Simulation summary

surface reaction Hf(NH<sub>2</sub>)Cl_ads → Hf(NH)Cl_ads + H_ads on HfN(100), Hf/N termination
functional: r2SCAN+rVV10//rev-vdW-DF2
remark: this method puts whole depositions too far uphill; the program warned about an electronic state
reaction energy with each species adsorbed separately: -0.53 eV

Ir(111) at a terrace loading of 3.9 Cl/nm², etch step *IrCl3 + *Cl → IrCl4(g) (the Ir is an adatom, and takes Cl from the terrace), in-plane supercell area: 1.02 nm2
functional: r2SCAN+rVV10
remark: not checked against measurements; the open-shell product is less sure
energy change of reaction through to fully separated products: 4.89 eV
E<sub>des</sub> of the gaseous product: 4.57 eV
desorption energy of the gas-phase product from its most stable adsorbed configuration found: 5.11 eV

Cu(111) (clean surface), reaction SiH3(nBu) → C4H11Si* + H* (by C-H scission; SiH3(nBu) = butylsilane), 0.88 nm² periodic slab model
functional: rev-vdW-DF2//r2SCAN+rVV10
remark: not checked against measurements
ΔE<sub>rxn</sub> (separated reactants → adsorbed products, surface annealed): 0.18 eV

SiBr<sub>3</sub>CH<sub>3</sub>* dissociation to SiBr<sub>2</sub>CH<sub>3</sub>* + Br* over Si-terminated TiSi(210) (lattice constants b < c < a)
functional: rev-vdW-DF2
remark: not checked against measurements
reaction energy with each species adsorbed separately: -1.66 eV

Ru(0001) (clean surface), reaction HfCl4 → HfCl3* + Cl* at a full inhibitor layer of iodoethane (bound by EtI → C2H4* + I* + ½ H2; 2.5 per nm²), 1.57 nm² periodic slab model
functional: optB88-vdW//r2SCAN+rVV10
remark: not checked against measurements; the inhibitors move aside, over an unknown barrier
E(adsorbed products) − E(separated reactants): -0.50 eV

dissociation step *cyclo[CH(SiH<sub>3</sub>)CHCHCHCH] → *C5H5 + *SiH<sub>3</sub> on MoSi<sub>2</sub>(10-11) (hexagonal, Si-terminated)
functional: r2SCAN+rVV10//rev-vdW-DF2
remark: not checked against measurements
reaction energy with each species adsorbed separately: -0.30 eV

AlN(10-10) with each topmost Al capped by one NH<sub>2</sub> and each topmost N by one H, etch step *Al + *NH2 + HF(g) + HF(g) → *Al-F + HF(g) + NH3(g) (HF turning NH2 into NH3, with a second HF as the proton's relay), lateral cell size: 0.93 nm²
functional: r2SCAN+rVV10
remark: not checked against measurements
reaction energy from separated reactants to separated products: -1.44 eV
energy of reaction from infinitely separated reactants to surface-bound products prior to desorption: -1.58 eV
ΔE for desorbing both volatile reaction products: 0.14 eV

α-cristobalite SiO<sub>2</sub>(101) surface with a single-silanol density of 4.9 nm⁻², reaction OH* + aniline → NHPh* + H2O, 1.63 nm² periodic slab model
functional: ωB97M-V//r2SCAN+rVV10
remark: not checked against measurements
E(adsorbed products) − E(separated reactants): 0.03 eV
reaction energy from the separated reactants to the separated products: 0.59 eV
ΔE<sub>r</sub> for non-interacting reactants going to non-interacting products, with the surface annealed: 0.12 eV
by-product desorption energy: 0.55 eV

the reaction C2H5* → C2H4* + H* on Rh(211)
functional: RPBE//rev-vdW-DF2
remark: not checked against measurements
reaction energy with each species adsorbed separately: -0.29 eV

reaction Al(CH3)2Cl* → Al(CH3)2* + Cl* on Al-terminated θ-CuAl2(001) precovered with 6.8 CH3 per nm², periodic surface cell of 1.46 square nanometres
functional: r2SCAN+rVV10//rev-vdW-DF2
remark: this method puts whole depositions too far uphill; the surface itself rearranges; the layer rearranges into a higher form than its reference, and a lower one may exist
reaction energy with each species adsorbed separately: 0.32 eV

reaction CH<sub>2</sub>CH* + O* → CH<sub>2</sub>C* + OH* on the Mo(111) surface
functional: optB88-vdW//rev-vdW-DF2
remark: not checked against measurements
reaction energy with each species adsorbed separately: 0.18 eV

a-TiO<sub>2</sub> with a surface OH coverage of 4.1 per nm², reaction O-H* + Hf(NMe2)4 → O-Hf(NMe2)3* + HNMe2 (Hf(NMe2)4 = tetrakis(dimethylamido)hafnium) at a full inhibitor layer of 3-hexyne (bound by hexyne + H* → C6H11*; 2.7 per nm²), less one molecule per cell,, 1.46 nm² periodic slab model
functional: HSE06-D3(BJ)//r2SCAN+rVV10
remark: not checked against measurements; one patch of a glass that a learned potential made; the separated products may be too high
reaction energy from the separated reactants to the separated products: -1.87 eV

the reaction SiH3N(CH3)2* → N(CH3)2* + SiH3* on Ni-terminated δ-Ni2Si(100) (axes b < a < c)
functional: optB88-vdW//rev-vdW-DF2
remark: not checked against measurements
reaction energy with each species adsorbed separately: -0.17 eV

reaction Mo((CH3)3CN)2(N(CH3)2)(NH3)* → Mo((CH3)3CN)2(N(CH3)2)(NH2)* + H* on Mo/N-terminated β-Mo2N(001)
functional: r2SCAN+rVV10//rev-vdW-DF2
remark: this method puts whole depositions too far uphill; the program warned about an electronic state
reaction energy with each species adsorbed separately: -1.53 eV

AlHI<sub>2</sub>* → AlHI* + I* on the Al-terminated Al<sub>3</sub>Ta(110) surface
functional: RPBE//rev-vdW-DF2
remark: this method puts whole depositions too far uphill
reaction energy with each species adsorbed separately: 0.40 eV

reaction CH<sub>3</sub>CH(CH<sub>3</sub>)O(a) → CH<sub>3</sub>C(CH<sub>3</sub>)O(a) + H(a) on Al-terminated γ-TiAl(110)
functional: rev-vdW-DF2
remark: not checked against measurements
reaction energy with each species adsorbed separately: 0.10 eV